DFT results

We ran PBEsol on gamma-TaNO (ε_[010] = -1%, uniaxial) and found that its distance from tantalum to the furthest atom in its first coordination sphere is 2.327 Å and its strain averaged over the two transverse directions is 0.307 %.
We ran PBEsol on the indium tantalum vanadium oxide In$_{2}$TaVO$_{8}$ (space group Amm2) (ε_[010] = -1.2%, uniaxial) and found that its distance from tantalum to the furthest atom in its first coordination sphere is 1.894 Å and its strain averaged over the two transverse directions is 0.566 %.
When InTaN$_{2}$O (space group C2/m) (at a pressure of 6 GPa) is calculated with PBEsol, the distance from tantalum to the furthest atom in its first coordination sphere is 2.077 Å and the relative change in volume ΔV/V$_{0}$ is -2.830 %.
When ZrTaGe₂ (space group Pmm2) (-2.4% uniaxial strain along [010]) is calculated with PBEsol, the distance from tantalum to the furthest atom in its first coordination sphere is 3.129 Å and the strain averaged over the two transverse directions is 0.985 %.
We ran PBEsol on the tantalum titanium vanadium carbide Ta$_{2}$TiVC$_{4}$ (space group C2/m) (ε_[010] = -2.4%, uniaxial) and found that its distance from tantalum to the furthest atom in its first coordination sphere is 2.209 Å and its strain averaged over the two transverse directions is 0.584 %.
We ran PBEsol on TaNb3Co12 (space group Pmm2) and found that its distance from tantalum to the furthest atom in its first coordination sphere is 2.572 Å.
When the lead bismuth tantalum oxide Pb$_{2}$BiTaO$_{6}$ (space group Amm2) is calculated with PBE, the distance from tantalum to the furthest atom in its first coordination sphere is 1.928 Å.
When Ta$_{5}$NbC$_{2}$N$_{4}$ (space group Cm) (ε_[001] = -1.5%, uniaxial) is calculated with r2SCAN, the distance from tantalum to the furthest atom in its first coordination sphere is 2.200 Å and the strain averaged over the two transverse directions is 0.391 %.
We ran r2SCAN on the titanium tantalum niobium carbide TiTa$_{3}$Nb$_{2}$C$_{3}$ (space group Cm) ((001) in-plane biaxial strain of +1%) and found that its distance from tantalum to the furthest atom in its first coordination sphere is 2.215 Å and its strain perpendicular to the (001) plane is -0.662 %.
We ran PBE on the tantalum tungsten titanium nitride TaWTiN$_{3}$ (space group Cm) (ε_[010] = +1%, uniaxial) and found that its distance from tantalum to the furthest atom in its first coordination sphere is 2.222 Å and its strain averaged over the two transverse directions is -0.213 %.